Computed values

At the DFT (PBEsol) level, MgSc3Cu2 [P4/mmm, tetragonal] shows a heat of formation of -0.2 eV/atom. At the DFT (r2SCAN) level, WAlO4 [C2/m] (remark: doubtful: two programs disagree under PBEsol) shows a reflectivity at 589 nm of 19.41 % and an optical constant k at λ = 193 nm of 0.808.